Calculated properties

[r²SCAN] fcc Cu symmetric tilt Σ5 (310)/[001] GB with Cr solute, Cu substitutional site, 1.1 Å off the boundary plane, 1 solute/0.81 nm² (remark: this method missed its lab check): solute segregation energy, referenced to a substitutional site in bulk Cu (negative values favour segregation) = 0.16 eV